## Hf$_2$ZrS$_6$ [C2/m, monoclinic]
r2SCAN+D3(BJ)-ATM results
lowest zone-centre optic mode frequency (negative when imaginary): 55.24 1/cm

## cobalt gallate [Fd-3m, cubic]
DFT-r2SCAN results
magnetic moment: 0.00 Bohr magnetons per atom